GGA-PBEsol predicts that the (100) facet of SnCuInAg in Pmn21 (4.1 Å thick) has a work function φ of 4.30 eV.

GGA-PBEsol predicts that the (010) facet of MnP-type PdGe in Pnma (7.1 Å thick) has a work function φ of 4.58 eV.

GGA-PBE gives the (10-10) surface of 4H-Ag in P63/mmc (7.6 Å film) a work function φ of 4.47 eV. In experiments on Ag (Fm-3m), the work function is 4.52 eV.

GGA-PBEsol predicts that the (11-20) facet of CuAl in R-3m (5.5 Å thick) has a work function φ of 4.06 eV.